When a (0 1 0)-oriented surface of Al₂MnWO₈ (space group Cmmm) (9.7 Å film) is calculated with DFT-PBEsol, the ionization energy is 6.7 eV.

When a (110) slab of InP (indium phosphide) (about 10 Å thick, with Sb for the outermost P) is calculated with DFT-PBEsol, the ionization energy is 4.3 eV.

When a nanosheet of CdBr₂ (cadmium bromide) (space group P6₃mc) (1 layer) is calculated with HSE06+D3, the ionization energy is 8.1 eV.

When a (001) slab of ZrO₂ (zirconia) (about 8 Å thick, with Se for the outermost O) is calculated with SCAN, the ionization energy is 6.2 eV.

When the (110) surface of YbCeSe3 (space group Cmcm) (7.6 Å film) is calculated with DFT-r2SCAN (remark: 4f levels left out), the ionization energy is 5.2 eV.

We ran DFT (LDA) on a nanosheet of CoI₃ (space group R3̄) (2 layers) and found that its ionization energy is 5.5 eV.

We ran optPBE-vdW on a (1 0 0)-oriented surface of Ba₂CdP₂ (space group Cmc2₁) (4.4 Å film) and found that its ionization energy is 2.7 eV.

When a nanosheet of ZrICl (space group C2/m) (2 layers) is calculated with mBEEF, the ionization energy is 4.5 eV.

When a nanosheet of HfSSe (space group C2/m) (1 layer) is calculated with HSE06+D3(BJ), the ionization energy is 6.4 eV.

We ran BLYP on a (0 0 1)-oriented surface of Al₂O₃ (alumina) (space group P2₁/c) (10.1 Å film) and found that its ionization energy is 7.2 eV.

When the (100) surface of Cd5SSe4 (space group I-4) (4.8 Å film) is calculated with HISS, the ionization energy is 6.9 eV.

We ran DFT (LDA) on a (112̄0)-oriented surface of Rb₄KH₅ (space group R3̄m) (4.1 Å film) and found that its ionization energy is 3.2 eV.

When a (112̄0)-oriented surface of NaGdSe₂ (space group R3̄m) (4.1 Å film) is calculated with DFT-PBEsol, the ionization energy is 5.4 eV.

We ran HISS on a (1 0 0)-oriented surface of HPN₂ (space group P2₁2₁2₁) (7.0 Å film) and found that its ionization energy is 6.8 eV.

We ran DFT-PBEsol on a (0 1 0)-oriented surface of perovskite bismuth indate (space group Pna2₁) (5.6 Å film) and found that its ionization energy is 5.2 eV.

When a (0 1 0)-oriented surface of Mg₂Cd₃S₄Se (space group Imm2) (8.2 Å film) is calculated with DFT-PBEsol, the ionization energy is 5.9 eV.

We ran SG4 on the (010) surface of Cs2AuCuSe2 (space group C2/m) (10.8 Å film) and found that its ionization energy is 2.1 eV.

We ran optB86b-vdW+U on a (1 0 0)-oriented surface of TiSiO₄ (titanium orthosilicate) (space group P4̄2₁m) (10.9 Å film) and found that its ionization energy is 7.8 eV.

We ran DFT-PBEsol on a (1 0 0)-oriented surface of BaY₂NiO₅ (space group Immm) (7.5 Å film) (remark: not the ground state; doubtful: two programs disagree under PBEsol) and found that its ionization energy is 3.3 eV.

When the (010) surface of La3NPBi (space group P21/m) (6.5 Å film) is calculated with DFT-r2SCAN, the ionization energy is 2.3 eV.

When a nanosheet of ZrSnS₄ (space group P2₁/m) (2 layers) is calculated with HISS, the ionization energy is 7.6 eV.

We ran HSE12 on a (1 1 0)-oriented surface of Bi₂Ge₂O₇ (space group C2/m) (11.3 Å film) and found that its ionization energy is 7.2 eV.

When a (0 0 1)-oriented surface of PbF₃ (space group Fm3̄m) (18.0 Å film) is calculated with DFT-HSE06, the ionization energy is 9.2 eV.

When the (100) surface of Na2UO4 (space group Pbam) (14.2 Å film) is calculated with DFT-PBEsol, the ionization energy is 5.7 eV.